According to r2SCAN meta-GGA, IrCu in Pm-3m has a volume per atom of 12.8 Å^3/atom.
At the DFT (PBEsol) level, cubic Al3Ge in Fm-3m (remark: doubtful: the cell is unstable against strain in DFT) shows an elastic modulus C11 of 47.94 GPa, an elastic modulus C12 of 84.42 GPa and an elastic modulus C44 of 28.76 GPa.